Computed values

Q: What does PBEsol give for fluorine incorporated on the nitrogen sublattice (next to 4 Hf, 1 Nb and 1 Zr) in Hf2ZrNbN4 (Cmmm) (substituted fraction x = 1/16)?
A: The unit-cell parameter a is 6.348 Å, the b is 9.009 Å, the lattice constant c is 3.186 Å, the avg. dopant–NN distance (6 neighbors) is 2.414 Å and the ΔV/V (per-atom volumes) is 1.129 %.

Q: What does PBE give for an ultrathin sheet of SiP?
A: The unit-cell parameter a is 3.537 Å, the b is 20.56 Å and the height difference Δz between the highest and lowest atoms is 4.729 Å.

Q: What does PBEsol give for Ba2TiNbO6 (P4/mmm)?
A: The unit-cell parameter a is 4.027 Å and the lattice constant c is 8.042 Å.

Task: estimate the PBE result for CuAl2-type CrSb2 (I4/mcm).
Answer: unit-cell parameter a 6.517 Å, lattice constant c 5.752 Å, volumetric mass density 8.034 g/cm³, average nearest-neighbor distance ⟨d_NN⟩ 2.842 Å and minimum distance between any two atoms 2.842 Å
Experiment gives CrSb2 (loellingite, Pnnm) a density of 7.25 g/cm³ (80 K).

Task: estimate the PBEsol result for PtNiGe2 (Pmn21).
Answer: unit-cell parameter a 3.598 Å, b 5.501 Å, lattice constant c 5.950 Å, volumetric mass density 11.25 g/cm³, average nearest-neighbor distance ⟨d_NN⟩ 2.416 Å and minimum distance between any two atoms 2.406 Å

Task: estimate the PBE+D3(BJ) result for phosphorus incorporated on the tellurium sublattice in TaTe2 (P63/mmc) (substituted fraction x = 1/16) (remark: doubtful: the cells may differ in a second way, such as a distortion that only some of them made, so their differences needn't come from the stated change).
Answer: unit-cell parameter a 3.631 Å, lattice constant c 12.96 Å and ΔV/V (per-atom volumes) -1.576 %

Task: estimate the PBE+D3(BJ) result for gallium incorporated on the silicon sublattice in Hg2SiO4 (Fddd) (substituted fraction x = 1/4).
Answer: unit-cell parameter a 6.517 Å, b 10.66 Å, lattice constant c 11.56 Å, avg. dopant–NN distance (4 neighbors) 1.866 Å and ΔV/V (per-atom volumes) -0.434 %

Q: What does PBE give for K2TaNbO6 (Fm-3m)?
A: The unit-cell parameter a is 8.054 Å, the volumetric mass density is 5.696 g/cm³, the average nearest-neighbor distance ⟨d_NN⟩ is 2.180 Å and the average bond length from K to its 12 closest atoms is 2.848 Å.

Q: What does PBE give for Mg2CdO3 (Immm)?
A: The unit-cell parameter a is 3.118 Å, the b is 4.502 Å, the lattice constant c is 9.484 Å, the volumetric mass density is 5.214 g/cm³, the average nearest-neighbor distance ⟨d_NN⟩ is 2.134 Å and the minimum distance between any two atoms is 2.080 Å.

Q: What does r2SCAN give for 2H-BaCoO3?
A: The unit-cell parameter a is 5.657 Å and the lattice constant c is 4.705 Å.
As measured, it has a = 5.652, c = 4.763 Å (2H-BaNiO3 type).

Task: estimate the PBEsol result for Pb4SnS2Te3 (C2/m).
Answer: unit-cell parameter a 7.586 Å, b 4.379 Å and lattice constant c 18.03 Å

Q: What does PBEsol give for tin incorporated on the silicon sublattice in FeB-type TiSi (substituted fraction x = 1/16)?
A: The unit-cell parameter a is 6.498 Å, the b is 3.653 Å, the lattice constant c is 4.997 Å, the avg. dopant–NN distance (9 neighbors) is 2.684 Å and the ΔV/V (per-atom volumes) is 2.234 %.

Q: What does PBEsol give for Mg2ZnO3 (I4/mmm)?
A: The unit-cell parameter a is 2.997 Å, the lattice constant c is 12.68 Å, the volumetric mass density is 4.721 g/cm³, the average nearest-neighbor distance ⟨d_NN⟩ is 2.107 Å and the minimum distance between any two atoms is 2.098 Å.

Q: What does PBEsol give for HfZr3O8 (Pmm2)?
A: The unit-cell parameter a is 3.579 Å, the b is 7.155 Å and the lattice constant c is 5.165 Å.

Task: estimate the rev-vdW-DF2 result for Pt4S4Se3Te (P1).
Answer: unit-cell parameter a 3.715 Å, b 6.433 Å and lattice constant c 10.65 Å

Q: What does PBEsol give for NaAuPb (Fmmm)?
A: The unit-cell parameter a is 5.616 Å, the b is 9.762 Å, the lattice constant c is 10.52 Å, the volumetric mass density is 9.836 g/cm³, the average nearest-neighbor distance ⟨d_NN⟩ is 2.962 Å and the minimum distance between any two atoms is 2.808 Å.